monoclinic ZnHgSe₂ in Cm, #8 | HSE06 | formation enthalpy: -0.57 eV/atom
rhombohedral LaFe₂Si in R3m, #160 | HSE06 (remark: doubtful: it includes the strain energy of another functional's geometry) | formation enthalpy: -0.08 eV/atom
Al8C2S7O in Cm | r²SCAN | formation enthalpy: -1.08 eV/atom
tetragonal TaW₄Ir₅ in P4/mmm, #123 | GGA-PBEsol | formation enthalpy: -0.36 eV/atom
monoclinic Hf₄InN in P2/m, #10 | AM05 (remark: doubtful: it includes the strain energy of another functional's geometry) | formation enthalpy: -0.77 eV/atom
Ta3SiGe4 in P-43m | HSE06 (remark: doubtful: it includes the strain energy of another functional's geometry) | formation enthalpy: 0.93 eV/atom
rhombohedral Ca₃MgO₈ in R3̄, #148 | r²SCAN | formation enthalpy: -2.06 eV/atom
orthorhombic Ga₅PSb₄ in Imm2, #44 | HSE06 | formation enthalpy: -0.27 eV/atom
orthorhombic Ni₃Fe₂Cu₃ in Cmmm, #65 | PET-OMat-S (machine-learned potential) | formation enthalpy: 0.05 eV/atom
trigonal Ti₂Ni₃Si₄ in P3̄m1, #164 | r²SCAN | formation enthalpy: -0.41 eV/atom
half-Heusler CePtBi | r²SCAN | formation enthalpy: -1.11 eV/atom
monoclinic MgCd₃HgSeTe₄ in Cm, #8 | r²SCAN | formation enthalpy: -0.61 eV/atom
rhombohedral ScTi₃Ni₈ in R3m, #160 | r²SCAN | formation enthalpy: -0.38 eV/atom
La3PtTe2 in I4/mmm | TM (remark: doubtful: it includes the strain energy of another functional's geometry) | formation enthalpy: -1.34 eV/atom
orthorhombic TaAg₃Pt₅ in Imm2, #44 | PET-OMAD-S (machine-learned potential) | formation enthalpy: -0.21 eV/atom
monoclinic Ni₂GeSi in P2₁/m, #11 | SevenNet-l3i5 (machine-learned potential) | formation enthalpy: -0.41 eV/atom
Si2S3O in C2 | HSE06 | formation enthalpy: -1.20 eV/atom
tetragonal BeAg₂SnS₄ in I4̄, #82 | BEEF-vdW | formation enthalpy: -0.49 eV/atom
orthorhombic Pd₂PtSn₂ in Cmc2₁, #36 | PET-OMat-S (machine-learned potential) | formation enthalpy: -0.50 eV/atom
TiSi4C5 in Cm | r2SCAN+D3(BJ) | formation enthalpy: -0.29 eV/atom
tetragonal BaMg₂Sn₂ in P4/nmm, #129 | GGA-PBEsol | formation enthalpy: -0.54 eV/atom
tetragonal Sc₃CoZn₂ in P4/mmm, #123 | r²SCAN | formation enthalpy: -0.41 eV/atom
monoclinic Ca₂ZnNSb in P2₁/m, #11 | rev-vdW-DF2 (remark: doubtful: it includes the strain energy of another functional's geometry) | formation enthalpy: -0.87 eV/atom
monoclinic Ga₃Al₃P₂As₄ in Pm, #6 | optB88-vdW (remark: doubtful: it includes the strain energy of another functional's geometry) | formation enthalpy: -0.49 eV/atom
hexagonal Nb₂RhAl₃ in P6₃/mmc, #194 | GGA-PBEsol | formation enthalpy: -0.60 eV/atom
orthorhombic CuPt₂NiAl₄ in Pmmm, #47 | optB88-vdW | formation enthalpy: -0.69 eV/atom
rhombohedral Zr₂VCu₃ in R3̄m, #166 | PET-OMat-S (machine-learned potential) | formation enthalpy: -0.02 eV/atom
monoclinic IrRuPt₈Ni₂Si₈ in Pm, #6 | HSE06 (remark: doubtful: it includes the strain energy of another functional's geometry) | formation enthalpy: -0.69 eV/atom
triclinic Cu₄In₄Te₃SeS₄ in P1, #1 | r²SCAN | formation enthalpy: -0.48 eV/atom
La3ScO6 in Amm2 | HSE06 | formation enthalpy: -3.54 eV/atom
monoclinic Ba₂Sr₂ZnHgBi₄ in Cm, #8 | GGA-PBEsol | formation enthalpy: -0.75 eV/atom
monoclinic ZrAg₅ in C2/m, #12 | SCAN+rVV10 (remark: doubtful: it includes the strain energy of another functional's geometry) | formation enthalpy: -0.01 eV/atom